tetragonal RbCuCrN<sub>2</sub> (P-4m2, no. 115); DFT-PBEsol; theoretical density: 4.861 g/cc; nearest-neighbor distance averaged over all atoms: 2.153 Å; unit-cell parameter a: 3.512 Å; cell length c: 6.343 Å; average distance from the Cr site to its 4 nearest neighbors: 1.973 Å
ε-tantalum nitride (P-62m, no. 189), (10-10) plane strained biaxially by +1.5%; DFT (LDA); DOS within ~0.2 eV of E<sub>F</sub>: 0.107 states/eV per atom
monoclinic ordered Ge<sub>0.5</sub>Si<sub>0.5</sub>O<sub>2</sub> (C2, no. 5), same cell size and shape as SnSiO<sub>4</sub>; DFT-PBEsol; electron effective mass: 0.64 mₑ
tetragonal NaSr<sub>2</sub>SiI (P4mm, no. 99), -2% [001] uniaxial strain; PET-OMat-S (machine-learned potential) (remark: without LO-TO splitting); highest optical phonon frequency at Γ: 277 cm-1